Computed values

We ran Boltzmann equation in r2SCAN+U+rVV10 on MoCoTeO6 (P2_12_12, No. 18) and found that its share of the lattice thermal conductivity that is tunnelling between modes at 300 K by the Boltzmann equation in r2SCAN+U is 16.00 % and its mean width of the phonons, as a share of their frequency, in r2SCAN+U with dispersion forces at 300 K is 3.0 %.
We ran Boltzmann equation in r2SCAN+U on Na3Co3MnO8 (R-3m) and found that its share of the lattice thermal conductivity that is tunnelling between modes at 300 K by the Boltzmann equation in r2SCAN+U is 4.00 % and its mean width of the phonons, as a share of their frequency, in r2SCAN+U at 300 K is 1.0 %.
When VSr2Cl6 (C2/m, No. 12) is calculated with Boltzmann equation in r2SCAN+U+rVV10, the share of the lattice thermal conductivity that is tunnelling between modes at 300 K by the Boltzmann equation in r2SCAN+U is 5.00 %, the ratio of the lattice thermal conductivity in r2SCAN+U with dispersion forces at 300 K in the best direction to that in the worst is 2.6 and the mean width of the phonons, as a share of their frequency, in r2SCAN+U with dispersion forces at 300 K is 2.1 %.
When MnNa2O3 (C2/m, No. 12) is calculated with Boltzmann equation in r2SCAN+U, the share of the lattice thermal conductivity that is tunnelling between modes at 300 K by the Boltzmann equation in r2SCAN+U is 4.65 % and the mean width of the phonons, as a share of their frequency, at 300 K by the Boltzmann equation in r2SCAN+U is 1.17 %.
When calcite-type VBO3 (R-3c) is calculated with Boltzmann equation in r2SCAN+U, the share of the lattice thermal conductivity that is tunnelling between modes at 300 K by the Boltzmann equation in r2SCAN+U is 1.00 % and the mean width of the phonons, as a share of their frequency, in r2SCAN+U at 300 K is 0.6 %.
When vanadium(III) oxyfluoride (VOF) (Pmn2_1, No. 31) is calculated with Boltzmann equation in r2SCAN+U, the share of the lattice thermal conductivity that is tunnelling between modes at 300 K by the Boltzmann equation in r2SCAN+U is 6.00 % and the mean width of the phonons, as a share of their frequency, at 300 K by the Boltzmann equation in r2SCAN+U is 1.50 %.
When CuP3O9 (P212121) is calculated with Boltzmann equation in r2SCAN+U, the share of the lattice thermal conductivity that is tunnelling between modes at 300 K by the Boltzmann equation in r2SCAN+U is 10.07 % and the mean width of the phonons, as a share of their frequency, at 300 K by the Boltzmann equation in r2SCAN+U is 1.38 %.
When cobalt metaphosphate (CoP2O6) (C2/c, No. 15) is calculated with Boltzmann equation in r2SCAN+U, the share of the lattice thermal conductivity that is tunnelling between modes at 300 K by the Boltzmann equation in r2SCAN+U is 31.22 % and the mean width of the phonons, as a share of their frequency, at 300 K by the Boltzmann equation in r2SCAN+U is 4.30 %.
When copper aluminate (CuAl2O4) (I4_1/amd, No. 141) is calculated with Boltzmann equation in r2SCAN+U, the share of the lattice thermal conductivity that is tunnelling between modes at 300 K by the Boltzmann equation in r2SCAN+U is 13.00 % and the mean width of the phonons, as a share of their frequency, at 300 K by the Boltzmann equation in r2SCAN+U is 2.60 %.
We ran Boltzmann equation in r2SCAN+U on copper(II) iodate (Cu(IO3)2) (P2_1, No. 4) and found that its share of the lattice thermal conductivity that is tunnelling between modes at 300 K by the Boltzmann equation in r2SCAN+U is 20.51 % and its mean width of the phonons, as a share of their frequency, at 300 K by the Boltzmann equation in r2SCAN+U is 3.54 %.
When Mn2BaSi2O7 (C2/c, No. 15) is calculated with Boltzmann equation in r2SCAN+U, the share of the lattice thermal conductivity that is tunnelling between modes at 300 K by the Boltzmann equation in r2SCAN+U is 34.14 % and the mean width of the phonons, as a share of their frequency, in r2SCAN+U at 300 K is 3.8 %.
We ran Boltzmann equation in r2SCAN+U on MgFeC2O6 (R-3, No. 148) and found that its share of the lattice thermal conductivity that is tunnelling between modes at 300 K by the Boltzmann equation in r2SCAN+U is 3.14 % and its mean width of the phonons, as a share of their frequency, at 300 K by the Boltzmann equation in r2SCAN+U is 1.27 %.